Simulation summary

1. monoclinic Au4N3Br3 (space group #5): GGA-PBE ΔHf 0.9 eV per atom
2. tetragonal SbO2 (space group #136): PBE+D3 (remark: doubtful: it includes the strain energy of another functional's geometry) ΔHf -1.2 eV per atom [measured: SbO2 (phase not stated): formation enthalpy -475.2 kJ/mol]
3. tetragonal Nb2PtCu (space group #123): SevenNet-l3i5 (machine-learned potential) ΔHf -0.2 eV per atom
4. AlGe2TaO6 (space group P4/mmm): GGA-PBEsol ΔHf -2.1 eV per atom